* gaseous Li(NEtMe): PBE0-D3(BJ) Li-N distance (centre to ligand) 1.744 Å, intrinsic atomic orbital charge on the central Li 0.88 e, Bader charge on the central Li 0.90 e
* gaseous [Li(NH2)]2: PBE0-D3(BJ) Li-N distance (centre to ligand) 1.912 Å, intrinsic atomic orbital charge on the central Li 0.82 e, Bader charge on the central Li 0.89 e, distance between the two central atoms 2.278 Å